DFT results

LAK on r2SCAN geometries gives cubic BN (F-43m) with C on 6.25% of the B sites (5.3×10²¹ cm⁻³) (periodic array of neutral dopants, at the undoped r2SCAN lattice, site symmetry 3m, no spin-orbit coupling) (remark: not checked against measurements; the conduction band edge is ill-defined) a ΔE on doping (lowest sublevel of the split CB edge, majority spin) of -2.497 eV, a spectral weight (lowest level of the split CB edge, majority spin) of 13 %, a 2nd-lowest majority-spin CBM sublevel shift (doped minus undoped) of 0.046 eV, a w_2 of the split conduction band minimum (majority spin) of 66 %, a majority-spin shift of the third-lowest conduction-band-edge sublevel upon doping of 0.727 eV and a third-lowest split CB-edge level spectral weight, majority spin of 17 %.
TASK on r2SCAN geometries predicts that SiGe (space group F-43m) doped with Se to 1.5×10²¹ cm⁻³ (6.25% substitution of Ge) (ordered alloy, periodic array of neutral dopants, at the undoped r2SCAN lattice, no spin-orbit coupling) (remark: not checked against measurements; its carriers are neither clearly free nor bound; the conduction band edge is ill-defined) has an energy shift on doping of the lowest component of the split conduction band minimum of -0.455 eV, an unfolding weight of the lowest-energy CBM sublevel of 56 %, a shift of the second-lowest split CBM level upon doping of 0.243 eV and a spectral weight of the first excited sublevel of the split conduction band minimum (CBM) of 40 %.
TASK on r2SCAN geometries gives Sn-doped MgZnO2 (Pmc2₁), 12.5% Sn_Mg, 2.6×10²¹ cm⁻³ (ordered alloy, periodic array of neutral dopants, at the undoped r2SCAN lattice, no spin-orbit coupling) (remark: not checked against measurements; the host is distorted throughout the cell; the conduction band edge is ill-defined) an energy shift on doping of the lowest component of the split conduction band minimum of -2.661 eV, an unfolding weight of the lowest-energy CBM sublevel of 31 %, a shift of the second-lowest split CBM level upon doping of 0.841 eV and a spectral weight of the first excited sublevel of the split conduction band minimum (CBM) of 62 %.
r2SCAN predicts that ZnSe (space group F-43m) doped with Ga to 1.4×10²¹ cm⁻³ (6.25% substitution of Zn) (periodic array of neutral dopants, at the undoped r2SCAN lattice, no spin-orbit coupling) (remark: not checked against measurements; its carriers are neither clearly free nor bound; the conduction band edge is ill-defined) has a ΔE on doping (lowest sublevel of the split CB edge, majority spin) of -0.370 eV, a spectral weight (lowest level of the split CB edge, majority spin) of 80 %, a 2nd-lowest majority-spin CBM sublevel shift (doped minus undoped) of 0.812 eV and a w_2 of the split conduction band minimum (majority spin) of 19 %.
r2SCAN predicts that GaAlAs2 in the P-4m2 structure with 3.12% substitution of Ga by Si (3.4×10²⁰ cm⁻³) (ordered alloy, periodic array of neutral dopants, at the undoped r2SCAN lattice, no spin-orbit coupling) (remark: not checked against measurements) has an energy shift on doping of the lowest component of the split conduction band minimum of -0.148 eV, an unfolding weight of the lowest-energy CBM sublevel of 35 %, a shift of the second-lowest split CBM level upon doping of -0.039 eV, a spectral weight of the first excited sublevel of the split conduction band minimum (CBM) of 48 %, a 3rd-lowest CBM sublevel shift (doped minus undoped) of 0.041 eV and a spectral weight of the third-lowest level into which the conduction band edge splits of 11 %.
r2SCAN gives 4H-SiC (space group P6₃mc) in which Tl replaces 2.78% of the Si atoms (1.3×10²¹ cm⁻³) (periodic array of neutral dopants, site beside 4 C (hexagonal), at the undoped r2SCAN lattice, site symmetry 3m, no spin-orbit coupling) (remark: not checked against measurements; another form is close in energy, and other methods may prefer it) an energy shift of the lowest minority-spin split CBM level relative to the undoped host of 0.057 eV, a spectral weight of the lowest minority-spin CBM-derived level of 72 %, a ΔE on doping, 2nd-lowest split CBM level (minority spin) of 0.313 eV and a host CBM character of the second-lowest CBM-derived minority-spin level of 23 %.
TASK on r2SCAN geometries predicts that GaAlAs2:C (P-4m2, 12.5% of Al sites, [C] = 1.4×10²¹ cm⁻³) (ordered alloy, periodic array of neutral dopants, at the undoped r2SCAN lattice, no spin-orbit coupling) (remark: not checked against measurements) has a ΔE on doping (lowest sublevel of the split CB edge, majority spin) of -0.138 eV, a spectral weight (lowest level of the split CB edge, majority spin) of 88 %, a 2nd-lowest majority-spin CBM sublevel shift (doped minus undoped) of 1.031 eV and a w_2 of the split conduction band minimum (majority spin) of 9 %.
HSE06 on r2SCAN geometries predicts that GaAs (F-43m) with B on 3.12% of the Ga sites (6.9×10²⁰ cm⁻³) (periodic array of neutral dopants, at the undoped r2SCAN lattice, no spin-orbit coupling) (remark: not checked against measurements) has an energy shift on doping of the lowest component of the split conduction band minimum of -0.106 eV, an unfolding weight of the lowest-energy CBM sublevel of 89 %, a shift of the second-lowest split CBM level upon doping of 0.321 eV and a spectral weight of the first excited sublevel of the split conduction band minimum (CBM) of 10 %.
LAK on r2SCAN+rVV10 geometries gives 2H-MoS2 (P63/mmc) with Br on 1% of the S sites (3.7×10²⁰ cm⁻³) (bulk layered crystal, periodic array of neutral dopants, at the undoped r2SCAN+rVV10 lattice, site symmetry m, no spin-orbit coupling) (remark: not checked against measurements; another form is close in energy, and other methods may prefer it) a ΔE on doping (lowest sublevel of the split CB edge, majority spin) of -0.453 eV, a spectral weight (lowest level of the split CB edge, majority spin) of 7 %, a 2nd-lowest majority-spin CBM sublevel shift (doped minus undoped) of -0.054 eV, a w_2 of the split conduction band minimum (majority spin) of 29 %, a majority-spin shift of the third-lowest conduction-band-edge sublevel upon doping of 0.003 eV and a third-lowest split CB-edge level spectral weight, majority spin of 54 %.
HSE06 on r2SCAN+rVV10 geometries predicts that 2H-MoSe2 (P63/mmc) containing 2.0×10²¹ cm⁻³ substitutional Te_Se defects (6.25% of Se sites) (bulk layered crystal, periodic array of neutral dopants, at the undoped r2SCAN+rVV10 lattice, no spin-orbit coupling) (remark: not checked against measurements) has an energy shift on doping of the lowest component of the split conduction band minimum of -0.050 eV, an unfolding weight of the lowest-energy CBM sublevel of 85 %, a shift of the second-lowest split CBM level upon doping of 0.034 eV and a spectral weight of the first excited sublevel of the split conduction band minimum (CBM) of 8 %.
LAK on r2SCAN+rVV10 geometries gives hexagonal 2H-WSe2 (P63/mmc) with Se sites 1.56% occupied by Cl (5.0×10²⁰ dopants/cm³) (bulk layered crystal, periodic array of neutral dopants, at the undoped r2SCAN+rVV10 lattice, no spin-orbit coupling) (remark: not checked against measurements) a ΔE on doping (lowest sublevel of the split CB edge, majority spin) of -0.104 eV, a spectral weight (lowest level of the split CB edge, majority spin) of 48 %, a 2nd-lowest majority-spin CBM sublevel shift (doped minus undoped) of -0.034 eV and a w_2 of the split conduction band minimum (majority spin) of 41 %.
LAK on r2SCAN+rVV10 geometries gives hexagonal 2H-MoS2 (P63/mmc) with Mo sites 4.17% occupied by Tc (7.7×10²⁰ dopants/cm³) (bulk layered crystal, periodic array of neutral dopants, at the undoped r2SCAN+rVV10 lattice, site symmetry mm2, no spin-orbit coupling) (remark: not checked against measurements; another form is close in energy, and other methods may prefer it; the conduction band edge is ill-defined) an energy shift of the lowest minority-spin split CBM level relative to the undoped host of -0.131 eV, a spectral weight of the lowest minority-spin CBM-derived level of 20 %, a ΔE on doping, 2nd-lowest split CBM level (minority spin) of -0.054 eV, a host CBM character of the second-lowest CBM-derived minority-spin level of 24 %, a change on doping of the energy of the third-lowest level split off the conduction band edge, minority-spin channel of 0.036 eV and a third-lowest split CB-edge level spectral weight, minority spin of 44 %.
LAK on r2SCAN geometries predicts that MgZnO2 (Pmc21) with Sb on 12.5% of the Zn sites (2.6×10²¹ cm⁻³) (ordered alloy, periodic array of neutral dopants, at the undoped r2SCAN lattice, site symmetry m, no spin-orbit coupling) (remark: not checked against measurements; the host is distorted throughout the cell; another form is close in energy, and other methods may prefer it; the conduction band edge is ill-defined) has an energy shift of the lowest minority-spin split CBM level relative to the undoped host of -1.967 eV, a spectral weight of the lowest minority-spin CBM-derived level of 40 %, a ΔE on doping, 2nd-lowest split CBM level (minority spin) of 0.905 eV and a host CBM character of the second-lowest CBM-derived minority-spin level of 56 %.
LAK on r2SCAN geometries predicts that heavily manganese-doped 3C-SiC (F-43m, doping concentration 1.5×10²¹ cm⁻³, 3.12% C-site substitution) (periodic array of neutral dopants, at the undoped r2SCAN lattice, site symmetry m, no spin-orbit coupling) (remark: not checked against measurements; another form is close in energy, and other methods may prefer it) has an energy shift of the lowest minority-spin split CBM level relative to the undoped host of -0.972 eV, a spectral weight of the lowest minority-spin CBM-derived level of 9 %, a ΔE on doping, 2nd-lowest split CBM level (minority spin) of -0.595 eV, a host CBM character of the second-lowest CBM-derived minority-spin level of 11 %, a change on doping of the energy of the third-lowest level split off the conduction band edge, minority-spin channel of -0.026 eV and a third-lowest split CB-edge level spectral weight, minority spin of 30 %.
LAK on r2SCAN geometries predicts that Zn-doped GaSb (F-43m, 5.5×10²⁰ cm⁻³, 3.12% of Ga sites substituted) (periodic array of neutral dopants, at the undoped r2SCAN+rVV10 lattice, no spin-orbit coupling) (remark: not checked against measurements) has an energy shift on doping of the lowest component of the split conduction band minimum of 0.044 eV, an unfolding weight of the lowest-energy CBM sublevel of 89 %, a shift of the second-lowest split CBM level upon doping of 0.255 eV and a spectral weight of the first excited sublevel of the split conduction band minimum (CBM) of 8 %.
HSE06 on r2SCAN geometries gives heavily doped InGaZnO4 (R3m) in which 1.4×10²¹ lead atoms per cm³ replace 11.1% of the gallium atoms (crystal with Ga and Zn in separate layers, periodic array of neutral dopants, at the undoped r2SCAN lattice, no spin-orbit coupling) (remark: not checked against measurements; the conduction band edge is ill-defined) a ΔE on doping (lowest sublevel of the split CB edge, majority spin) of -1.372 eV, a spectral weight (lowest level of the split CB edge, majority spin) of 51 %, a 2nd-lowest majority-spin CBM sublevel shift (doped minus undoped) of 0.761 eV and a w_2 of the split conduction band minimum (majority spin) of 48 %.